Calculated properties

Crystal; Space group; System; Theory; Result; measured
WMoRuIr; Pmmm, orthorhombic; -; r2SCAN meta-GGA; "lattice parameter along the a axis 3.856 Å; b-axis lattice constant 3.904 Å; lattice constant c 3.913 Å"; -
AgS₂; P2/c, monoclinic; -; r2SCAN meta-GGA; "lattice parameter along the a axis 8.125 Å; b-axis lattice constant 4.145 Å; lattice constant c 8.762 Å"; -
CaPt3Ga2; P6/mmm; -; r2SCAN meta-GGA; "lattice parameter along the a axis 5.587 Å; lattice constant c 3.946 Å; ρ 11.91 g/cm3; avg. NN distance r_NN 2.661 Å; mean interatomic distance between calcium and its 18 nearest neighbouring atoms 3.355 Å"; -
CaLaAgSi₃; Fmmm, orthorhombic; -; r2SCAN meta-GGA; "lattice parameter along the a axis 8.335 Å; b-axis lattice constant 8.776 Å; lattice constant c 14.49 Å"; -
chalcopyrite-type ZnSnSb₂; -; -; r2SCAN meta-GGA; "lattice parameter along the a axis 6.322 Å; lattice constant c 12.63 Å"; a = 6.273, c = 12.546 Å (chalcopyrite, 298 K)
NbWAl₁₀; P312, trigonal; Hg dopant on an Al site (site 2 of 5), 1/40 substitution; r2SCAN meta-GGA; "lattice parameter along the a axis 4.949 Å; lattice constant c 8.870 Å; mean dopant–neighbour distance over the 12 closest atoms 2.871 Å; ΔV_atom/V_atom 1.193 %"; -
Pd₂Cu₇; P3̄1m, trigonal; -; r2SCAN meta-GGA; "lattice parameter along the a axis 4.527 Å; lattice constant c 6.265 Å; ρ 9.823 g/cm3; avg. NN distance r_NN 2.532 Å; shortest interatomic contact 2.494 Å"; -
CdSiP₂ chalcopyrite; -; Sb dopant on a P site, 1/16 substitution; HSE06 hybrid DFT; "lattice parameter along the a axis 5.738 Å; lattice constant c 10.56 Å; mean dopant–neighbour distance over the 4 closest atoms 2.619 Å; ΔV_atom/V_atom 2.246 %"; -
CaRuFeSi2; I-4m2; Mo substituting for Fe, 1 in 5; r2SCAN meta-GGA; "lattice parameter along the a axis 4.048 Å; lattice constant c 9.959 Å; mean dopant–neighbour distance over the 4 closest atoms 2.487 Å; ΔV_atom/V_atom 1.580 %"; -
CsGaC₂O₆; P1̄, triclinic; -; HSE06 hybrid DFT; "lattice parameter along the a axis 4.797 Å; lattice constant c 20.75 Å; ρ 3.889 g/cm3; avg. NN distance r_NN 1.529 Å; mean interatomic distance between gallium and its 6 nearest neighbouring atoms 1.978 Å"; -
Pd8Zn2Sb; C2/m; -; r2SCAN meta-GGA; "lattice parameter along the a axis 13.84 Å; b-axis lattice constant 4.093 Å; lattice constant c 6.127 Å; ρ 11.01 g/cm3; avg. NN distance r_NN 2.596 Å; conventional unit cell angle β 106.5 degrees"; -
InGa₄P₄As; Cm, monoclinic; Sn dopant on a Ga site (site 3 of 4), 1/12 substitution; r2SCAN meta-GGA; "lattice parameter along the a axis 13.13 Å; b-axis lattice constant 3.998 Å; lattice constant c 9.712 Å; mean dopant–neighbour distance over the 4 closest atoms 2.563 Å; ΔV_atom/V_atom 2.292 %"; -
MgYCu₂; Fm3̄m, cubic; -; r2SCAN meta-GGA; lattice parameter along the a axis 6.617 Å; -
L12 FePd₃; -; Au dopant on a Pd site, 1/24 substitution; DFT (PBEsol); "lattice parameter along the a axis 3.833 Å; mean dopant–neighbour distance over the 12 closest atoms 2.733 Å; ΔV_atom/V_atom 0.556 %"; -
LuTaO₄; P2/c, monoclinic; P dopant on an O site (4-fold site), 1/16 substitution; HSE06 hybrid DFT; "lattice parameter along the a axis 5.044 Å; b-axis lattice constant 5.969 Å; lattice constant c 5.402 Å; average distance from the dopant atom to the nearest neighboring atom 2.456 Å; ΔV_atom/V_atom 8.253 %"; -
HfSeH₂; R3m, rhombohedral; -; r2SCAN meta-GGA; "lattice parameter along the a axis 3.475 Å; lattice constant c 13.73 Å"; -
Pb₅CdSe₃Te₃; P1, triclinic; Bi dopant on a Te site (next to 1 Cd and 5 Pb), 1/6 substitution; r2SCAN meta-GGA; "lattice parameter along the a axis 4.407 Å; b-axis lattice constant 7.705 Å; lattice constant c 11.77 Å; mean dopant–neighbour distance over the 6 closest atoms 3.176 Å; ΔV_atom/V_atom 0.215 %"; -
VGeO₄; I4̄, tetragonal; -; r2SCAN meta-GGA; "lattice parameter along the a axis 5.127 Å; lattice constant c 8.130 Å"; -
TiMnIrGe; F-43m; -; r2SCAN meta-GGA; lattice parameter along the a axis 5.969 Å; -
Sc₃Co₂Zn₃; P31m, trigonal; Al dopant on a Zn site, 1/9 substitution; r2SCAN meta-GGA; "lattice parameter along the a axis 6.706 Å; lattice constant c 3.344 Å; mean dopant–neighbour distance over the 10 closest atoms 2.830 Å; ΔV_atom/V_atom 0.494 %"; -
NbMo₇; P4/mmm, tetragonal; Ta dopant on a Nb site, 1/4 substitution; r2SCAN meta-GGA; "lattice parameter along the a axis 4.477 Å; lattice constant c 6.337 Å; mean dopant–neighbour distance over the 8 closest atoms 2.755 Å; ΔV_atom/V_atom 0.002 %"; -
Pt5Sn2; P4/mmm; Bi substituting for Sn (12-fold site), 25% Bi; r2SCAN meta-GGA; "lattice parameter along the a axis 4.033 Å; lattice constant c 7.712 Å; mean dopant–neighbour distance over the 12 closest atoms 2.890 Å; ΔV_atom/V_atom 2.104 %"; -
Pt₂B; P6₃/mmc, hexagonal; Pd dopant on a Pt site, 1/16 substitution; r2SCAN meta-GGA; "lattice parameter along the a axis 2.929 Å; lattice constant c 10.31 Å; mean dopant–neighbour distance over the 3 closest atoms 2.225 Å; ΔV_atom/V_atom -0.177 %"; -
Mg₂Pt₅Au; Pbam, orthorhombic; -; r2SCAN meta-GGA; "lattice parameter along the a axis 5.591 Å; b-axis lattice constant 11.18 Å; lattice constant c 3.960 Å"; -